Computed values

NbMnSi in P-62m by r2SCAN, by a search for non-collinear orders => net magnetisation with non-collinear spins allowed 0.00 μB per formula unit
Mg2ZnS3 in Cmc21 by HSE => computed bandgap energy 4.19 eV
InGa2AlO6 in C2/m, (100) surface by HSE06, as a correction to r2SCAN+rVV10 => HSE06-calculated ionization energy (IE) 7.67 eV, hybrid-functional (HSE06) electron affinity at the most stable facet 3.58 eV
Cu₃Y₇Te₁₂ in #1 by r2SCAN+rVV10 => enthalpy of formation -1.34 eV atom⁻¹
GaCd₂AgSe₄ in #8 by r2SCAN+rVV10 => magnetic moment 0.00 μB/atom
Ca7Ag16BSe16 in Cm by r2SCANh => magnetic moment 0.00 μB/atom
FeHf₂₄Ge₁₅ in #44 by r²SCAN => modulus of rigidity 91 GPa, Young's modulus 224 GPa
LaCsTe₂ in #166, gap: HSE06 by the Bethe-Salpeter equation (on r2SCAN's bands, from HSE06's gap) => energy of the lowest optically active exciton (with Eg from HSE06) 2.47 eV
CoScC₂ in #129 by r2SCAN+rVV10 => enthalpy of formation -0.37 eV atom⁻¹
AuCu3-type UGe₃ by r2SCAN+rVV10 => highest magnetic moment on any atom 1.71 μ_B, net magnetization 0.00 T, modulus of the electron spin polarization P(EF) 0.00 %, energy gain of the FM state over the most stable alternative spin configuration -85 meV per magnetic atom
TaLi₆KO₆ in #166 by r2SCAN+rVV10 => density ρ 4.30 g cm⁻³, decomposition energy (negative if stable) -32 meV/atom, cohesive energy per atom 5.00 eV atom⁻¹
HfNbC2 in C2/m, (31-1) surface by RPBE (remark: on (31−1), C next to C, Hf and Nb, O to Nb) => RPBE energy barrier for dissociative chemisorption of CO(g) 1.49 eV, dissociation barrier of adsorbed CO (RPBE) 1.98 eV, ETS for CO dissociation in RPBE 1.487 eV
HfTe₄ in #124 by r2SCAN+rVV10 => modulus of rigidity 25 GPa, Young's modulus 60 GPa
Co₂LaAs₂ in #139, double counting: fixed, kelvin: 600 by r2SCAN+DMFT at 600 K with a fixed double counting, paramagnetic => DMFT-calculated electronic gap of the paramagnet 0.0 eV
NbCa₇Si₂N₉ in #2 by r²SCAN => modulus of rigidity 59 GPa, Young's modulus 147 GPa
zircon-type yttrium orthovanadate by r²SCAN => elongation of the equilibrium morphology 1.72, equilibrium morphology flatness 1, surface area fraction of the dominant form on the equilibrium crystal shape 65 %, surface energy weighted by Wulff facet area fractions 0.79 J/m2, formation energy of a 5-nanometer particle -3.201 eV atom⁻¹, Wadell sphericity of the Wulff polyhedron 0.84